Simulation summary

r2SCAN predicts that a neutral silicon-site vacancy (site 1 of 4) in SnGeSi4N8 (Pm) (28-atom supercell) has a net spin moment of the cell of 4 μB and a largest spin moment on one atom of 0.632 μB. PBE predicts that a neutral platinum antisite on the hafnium site in Hf2PtNiGe2 (P-4m2) (24-atom supercell) has a net spin moment of the cell of 0.001 μB and a largest spin moment on one atom of 0.000 μB. AM05 predicts that Ga substituting for Si (site 1 of 2) in HfSiC2 (P3m1) (25% Ga) (remark: doubtful) has a net spin moment of the cell of 0.308 μB and a largest spin moment on one atom of 0.099 μB. PBE+D3(BJ) gives Br substituting for Se (site 1 of 5) in Hf3SSe5 (P3m1) (1 in 20) (remark: doubtful) a net spin moment of the cell of 0.244 μB and a largest spin moment on one atom of 0.025 μB. r2SCAN+rVV10 predicts that a fluorine substitutional on oxygen in thenardite (Na2SO4) (site fraction 1/16) has a net spin moment of the cell of 1 μB and a largest spin moment on one atom of 0.137 μB. r2SCAN predicts that a lead substitutional on aluminum (site 1 of 2) in InGaAlN3 (P3m1) (site fraction 1/6) (remark: doubtful: the moment doesn't fit the electron count, so bands are partly filled on this k-mesh) has a net spin moment of the cell of 0.875 μB and a largest spin moment on one atom of 0.145 μB. r2SCAN0 predicts that a neutral germanium-site vacancy in antifluorite Mg2Ge (Fm-3m) (24-atom supercell) (remark: doubtful) has a net spin moment of the cell of 0.250 μB and a largest spin moment on one atom of 0.003 μB. PBEsol gives a neutral As vacancy (next to 2 Al) in Ba3AlAs3 (Cmce) (28-atom cell) (remark: doubtful: the moment doesn't fit the electron count, so bands are partly filled on this k-mesh) a net spin moment of the cell of 0.570 μB and a largest spin moment on one atom of 0.017 μB. PBE predicts that a silicon substitutional on phosphorus (next to 1 Al and 3 Ga) in GaAl2P3 (P3m1) (dopant: Si, 16.7%) (remark: doubtful) has a net spin moment of the cell of 0.306 μB and a largest spin moment on one atom of 0.078 μB. r2SCAN gives a germanium substitutional on nitrogen (site 4 of 4) in α-Si3N4 (P31c) (site fraction 1/16) a net spin moment of the cell of 1 μB and a largest spin moment on one atom of 0.346 μB. PBE gives a neutral Li vacancy in KLiHfN2 (Pmm2) (30-atom cell) a net spin moment of the cell of 0.999 μB and a largest spin moment on one atom of 0.078 μB. PBEsol gives a neutral tantalum self-interstitial in half-Heusler TaRuSb (24-atom supercell) (remark: doubtful: the moment doesn't fit the electron count, so bands are partly filled on this k-mesh) a net spin moment of the cell of 1.221 μB and a largest spin moment on one atom of 0.439 μB. r2SCAN gives a gallium substitutional on tin in Ba2SnO4 (Pbam) (site fraction 1/4) a net spin moment of the cell of 0.999 μB and a largest spin moment on one atom of 0.356 μB. PBE predicts that a neutral zinc antisite on the tellurium site (next to 1 Cd and 3 Zn) in CdZnTe2 (P3m1) (36-atom supercell) (remark: doubtful) has a net spin moment of the cell of 0.250 μB and a largest spin moment on one atom of 0.024 μB. PBEsol predicts that a neutral phosphorus self-interstitial in Ga4PSb3 (Amm2) (32-atom supercell) (remark: doubtful) has a net spin moment of the cell of 0.481 μB and a largest spin moment on one atom of 0.069 μB. r2SCAN predicts that a neutral magnesium-site vacancy (site 1 of 2) in Mg2BiSb3O12 (Cmm2) (36-atom supercell) has a net spin moment of the cell of 1.903 μB and a largest spin moment on one atom of 0.464 μB.